* aqueous Si-Br bond breaking on post-halogen-etch Si (Si(SiH₃)₃-Br cluster) with HF as the attacking species, 1 M etchant, 3 more waters treated explicitly, associative channel: PBE0-D3(BJ)/SMD//B3LYP-D4 (remark: this method missed its lab check; rough, as its top isn't a saddle) Gibbs energy of activation at 25 °C taken as the largest increase from the reactants or any preceding minimum 48.0 kJ/mol, log10 of the pseudo-first-order Eyring rate constant per bond in s⁻¹ at 25 °C and 1 mol/L etchant 4.4
* In–O bond cleavage in In(OH)F(H₂O)-OIn(OH)₂(H₂O) (a cluster model of In₂O₃) by HF₂⁻ in aqueous solution, 3 additional explicit waters, etchant concentration 1 mol/L, via initial coordination of the entering group to the metal: r2SCAN-D4/SMD//B3LYP-D4 (remark: this method missed its lab check; rough, as its top isn't a saddle; the metal has fewer neighbors than in many solids, so may react far more easily than its film; the metal may hold too few waters; ωB97M-V's barriers on metals are below measured ones; forms with a further bridge, which can be much lower, were left out) Gibbs energy of activation at 25 °C taken as the largest increase from the reactants or any preceding minimum 38.1 kJ/mol, log10 of the pseudo-first-order Eyring rate constant per bond in s⁻¹ at 25 °C and 1 mol/L etchant 6.1
* splitting by F⁻, with water as the solvent, of the Ti–N bond in the Ti(OH)₃-NH₂ cluster used to model the oxidised surface of a nitride of titanium, 3 additional explicit waters, etchant concentration 1 mol/L, via initial coordination of the entering group to the metal: DLPNO-CCSD(T)/CBS//B3LYP-D4 plus ωB97M-V/SMD solvation (remark: this method missed its lab check; the metal has fewer neighbors than in many solids, so may react far more easily than its film; the metal may hold too few waters; ωB97M-V's barriers on metals are below measured ones) Gibbs energy of activation at 25 °C taken as the largest increase from the reactants or any preceding minimum 33.2 kJ/mol, log10 of the pseudo-first-order Eyring rate constant per bond in s⁻¹ at 25 °C and 1 mol/L etchant 7.0
* reaction Sn(CH₃)(OH)₂-OSn(OH)₂CH₃ + HF (aqueous Sn–O cleavage, tin-oxo resist cluster model), 3 additional explicit waters, etchant concentration 1 mol/L, via initial coordination of the entering group to the metal: LC-ωPBE-D3(BJ)/SMD//B3LYP-D4 (remark: this method missed its lab check; the metal has fewer neighbors than in many solids, so may react far more easily than its film; the metal may hold too few waters; ωB97M-V's barriers on metals are below measured ones; forms with a further bridge, which can be much lower, were left out) Gibbs energy of activation at 25 °C taken as the largest increase from the reactants or any preceding minimum 44.6 kJ/mol, log10 of the pseudo-first-order Eyring rate constant per bond in s⁻¹ at 25 °C and 1 mol/L etchant 5.0